* Ni<sub>2</sub>AuZn (space group Pmmn), (100)-oriented surface, 4.2 Å thin film: HSE06 DOS within ~0.2 eV of E<sub>F</sub> 0.611 states/eV per atom